Calculated properties

Within HSE06, Y$_3$ScO$_6$ (yttrium scandium oxide) (R$\bar{3}$) is found to have a calculated least direct gap of 6.26 eV. The neutral Se vacancy in Sc$_2$GeSe (R$\bar{3}$m) (Se-rich regime) was studied in r²SCAN+rVV10, where its defect formation energy equals 4.74 eV. Within r²SCAN, NaAg$_3$HfS$_4$ (sodium silver hafnium sulfide) (P$\bar{4}$3m) is found to have an energy of formation of -0.88 eV per atom. Cu$_2$CdSiSeS$_3$ (Cm) was studied in HSE06, where its calculated band gap equals 2.11 eV. Within r²SCAN, a neutral N vacancy in Ca3AuN (Pnma) is found to have a change of the net moment by a vacancy of 0.00 μB. Sc2Mg (Cmcm) was studied in r²SCAN (remark: the magnetic order is undecided), where its largest atomic moment equals 0.32 μB, its magnetisation equals 0.17 T, its size of the spin polarisation at Fermi level equals 9 % and its lead of parallel spins over the best other order equals 2 meV per magnetic atom. Within r²SCAN+D4, TiTa$_2$Se$_7$ (titanium tantalum selenide) (C2/m) is found to have a shear modulus of 30 GPa and a Young's modulus of 74 GPa. LiRhGe$_4$ (lithium rhodium germanide) (I4/mcm) was studied in r²SCAN+rVV10, where its net moment equals 0.00 μB per atom.